WMoSe4 (space group P-6m2), holes by HSE06 with spin–orbit coupling → thermopower at 900 K for a doping level of 1e+18 cm⁻³ 624 μV K⁻¹, thermopower at 900 K for a doping level of 1e+19 cm⁻³ 432 μV K⁻¹, thermopower at 900 K for a doping level of 1e+20 cm⁻³ 239 μV K⁻¹, thermopower at 900 K for a doping level of 1e+21 cm⁻³ 90 μV K⁻¹
YPS4 (space group I41/acd, No. 142) by r2SCAN → position of the strongest infrared absorption band 568 cm-1, integrated IR intensity (strongest peak) 745 km/mol, combined IR intensity of all vibrational modes 2335 km/mol, highest polar LO phonon frequency 602 cm-1
SnZrS3 (space group Pnma, No. 62) by r2SCAN+rVV10 and r2SCAN → frequency of the most intense Raman mode 330 cm-1, area percentage of the strongest Raman peak 22, scattering efficiency of the strongest Raman line 5500 ×10⁻⁹ per cm per sr, differential Raman cross section per unit volume summed over all lines 25000 ×10⁻⁹ per cm per sr, orientationally averaged clamped-ion permittivity 8.49
NdKTe2 (space group R-3m, No. 166), hole carriers by HSE06 → maximum PF/τ at room temperature 8.3 ×10¹⁰ W/(m K² s), maximum PF/τ at 600 K 21 ×10¹⁰ W/(m K² s), maximum PF/τ at 900 K 35 ×10¹⁰ W/(m K² s)
La2Cl5 (space group P21/m) by r2SCAN+rVV10 → average La vibrational frequency ω_av 111 cm-1, average Cl vibrational frequency ω_av 168 cm-1
AgHg2AlSe4 (space group I-42m), electrons by HSE06 with spin–orbit coupling → thermopower at 900 K for a doping level of 1e+18 cm⁻³ -344 μV K⁻¹, thermopower at 900 K for a doping level of 1e+19 cm⁻³ -168 μV K⁻¹
ZnBaO2 (space group Pna21, No. 33) by r2SCAN (remark: signs depend on the cell's orientation) → NLO coefficient d33 6.63 pm/V, NLO coefficient d31 -5.38 pm/V, NLO coefficient d32 -3.30 pm/V
PtSeS (space group P3m1) by HSE06 with spin–orbit coupling → n_i at room temperature 2.9e+14 per cm³, n_i at 600 K 2.8e+17 per cm³, n_i at 900 K 4e+18 per cm³